Calculated properties

TaWS2Se2 (space group P3m1), neutral Se-on-W antisite, 24-atom cell, from the pure elements
functional: rev-vdW-DF2
ΔEf: 4.78 eV